Simulation summary

With LAK on r2SCAN geometries, we obtain for Si3Ge (P-4m2) with Zn on 2.08% of the Si sites (7.5×10²⁰ cm⁻³) (ordered alloy, periodic array of neutral dopants, site beside 2 Si and 2 Ge, at the undoped r2SCAN lattice, site symmetry mm2, no spin-orbit coupling) (remark: not checked against measurements) a computed Eg (undoped host) of 0.929 eV.
Calculations on 2H-MoS2 (space group P63/mmc) doped with 2.3×10²¹ cm⁻³ iodine occupying 6.25% of the sulfur sites (bulk layered material, ordered neutral dopants, lattice constants fixed at pristine r2SCAN+rVV10 values, SOC neglected) with HSE06 on r2SCAN+rVV10 geometries (remark: not checked against measurements) yield a computed Eg (undoped host) of 1.489 eV.
With TASK on r2SCAN geometries, we obtain for rutile GeO2 (P42/mnm) with Sb on 4.17% of the Ge sites (1.5×10²¹ cm⁻³) (periodic array of neutral dopants, at the undoped r2SCAN lattice, no spin-orbit coupling) (remark: not checked against measurements) a computed Eg (undoped host) of 3.386 eV.
Calculations on 2H-MoS2:Hf (P63/mmc, [Hf] = 7.7×10²⁰ cm⁻³, 4.17% of Mo sites) (bulk layered material, ordered neutral dopants, lattice constants fixed at pristine r2SCAN+rVV10 values, SOC neglected) with LAK on r2SCAN+rVV10 geometries (remark: not checked against measurements) yield a computed Eg (undoped host) of 1.080 eV.
With TASK on r2SCAN+rVV10 geometries, we obtain for 2H-MoS2:Ti (P63/mmc, [Ti] = 3.7×10²⁰ cm⁻³, 2% of Mo sites) (bulk layered material, ordered neutral dopants, lattice constants fixed at pristine r2SCAN+rVV10 values, SOC neglected) (remark: not checked against measurements; the band edge that is followed isn't the host's outermost in this method) a computed Eg (undoped host) of 1.226 eV.
With HSE06 on r2SCAN geometries, we obtain for heavily germanium-doped AlP (F-43m, 1.5×10²¹ dopant atoms/cm³ on 6.25% of the aluminum sites) (non-SOC calculation, ordered array of neutral impurities, host at its undoped r2SCAN lattice constants) (remark: not checked against measurements) a computed Eg (undoped host) of 2.284 eV.
With TASK on r2SCAN geometries, we obtain for F-43m CdTe containing 2.3×10²⁰ cm⁻³ of P_Te defects (1.56% of Te sites) (neutral dopants in a periodic supercell, lattice constants fixed at the undoped r2SCAN+rVV10 values, without SOC) (remark: not checked against measurements) a computed Eg (undoped host) of 1.981 eV.
With TASK on r2SCAN geometries, we obtain for ZnO in the P63mc structure containing 5.9×10²⁰ cadmium impurities per cubic centimeter on 1.39% of the zinc lattice positions (non-SOC calculation, ordered array of neutral impurities, host at its undoped r2SCAN lattice constants) (remark: not checked against measurements) a computed Eg (undoped host) of 2.066 eV and a computed energy gap between the highest occupied and lowest unoccupied bands of the doped cell on the k-point mesh of 2.037 eV.
Calculations on 3C-SiC (F-43m) with Pb on 3.12% of the Si sites (1.5×10²¹ cm⁻³) (periodic array of neutral dopants, at the undoped r2SCAN lattice, no spin-orbit coupling) with DFT (r2SCAN) (remark: not checked against measurements) yield a computed Eg (undoped host) of 1.720 eV and a computed energy gap between the highest occupied and lowest unoccupied bands of the doped cell on the k-point mesh of 1.732 eV.
Calculations on cubic SrTiO3 (Pm-3m) doped with Nb on 3.7% of the Ti sites (6.2×10²⁰ cm⁻³) (non-SOC calculation, ordered array of neutral impurities, host at its undoped r2SCAN lattice constants) with LAK on r2SCAN geometries (remark: not checked against measurements) yield a computed Eg (undoped host) of 2.488 eV.
With HSE06 on r2SCAN geometries, we obtain for crystalline InGaZnO4 (R3m) at a substitutional Pb doping level of 1.4×10²¹/cm³ (Zn-site fraction 11.1%) (Ga/Zn layer-ordered crystal, periodic neutral dopants, pristine r2SCAN cell, no SOC) (remark: not checked against measurements) a computed Eg (undoped host) of 2.995 eV and a computed energy gap between the highest occupied and lowest unoccupied bands of the doped cell on the k-point mesh of 1.740 eV.
With TASK on r2SCAN geometries, we obtain for AlAs (F-43m) with Ge on 3.12% of the Al sites (6.8×10²⁰ cm⁻³) (periodic array of neutral dopants, at the undoped r2SCAN lattice, no spin-orbit coupling) (remark: not checked against measurements) a computed Eg (undoped host) of 2.452 eV.
Calculations on ZnO:Pb (P63mc, [Pb] = 2.6×10²¹ cm⁻³, 6.25% of Zn sites) (non-SOC calculation, ordered array of neutral impurities, host at its undoped r2SCAN lattice constants) with HSE06 on r2SCAN geometries (remark: not checked against measurements) yield a computed Eg (undoped host) of 2.514 eV and a computed energy gap between the highest occupied and lowest unoccupied bands of the doped cell on the k-point mesh of 2.196 eV.
Calculations on F-43m AlSb containing 5.4×10²⁰ cm⁻³ of C_Sb defects (3.12% of Sb sites) (neutral dopants in a periodic supercell, lattice constants fixed at the undoped r2SCAN+rVV10 values, without SOC) with TASK on r2SCAN geometries (remark: not checked against measurements) yield a computed Eg (undoped host) of 2.083 eV.
With DFT (r2SCAN), we obtain for MgZnO2:Al (space group Pmc2₁) with Al substituting 6.25% of Zn, [Al_Zn] = 1.3×10²¹ cm⁻³ (ordered alloy, periodically repeated neutral dopants, lattice constants fixed at the undoped r2SCAN values, no SOC) (remark: not checked against measurements) a computed Eg (undoped host) of 2.658 eV.
Calculations on 3C-SiC:S (F-43m, [S] = 3.0×10²¹ cm⁻³, 6.25% of Si sites) (neutral impurities periodically arranged on sites of 3m symmetry, undoped crystal's r2SCAN cell dimensions, no spin-orbit interaction) with TASK on r2SCAN geometries (remark: not checked against measurements) yield a computed Eg (undoped host) of 1.990 eV.